Calculated properties

MgAgCaSi₂ (space group I-4m2) | SCAN | DOS within ~0.2 eV of E_F: 0.183 states/eV per atom